tetragonal Mo₆SnGe in P4/mmm, #123 | PET-MAD-S 1.6 (machine-learned potential) | average volume per atom: 15.9 A^3/atom
RuCo3Si8 in Cmmm | r2SCAN | average volume per atom: 13.1 A^3/atom
tetragonal SnGe₄Se₃Te₂ in I4mm, #107, +2% isotropic strain within the (110) plane | PBEsol | average volume per atom: 25.7 A^3/atom
tetragonal Ni₃Au₂Zn₃ in P4̄m2, #115, +1.5% strain applied along the [001] axis | PBEsol | average volume per atom: 13.1 A^3/atom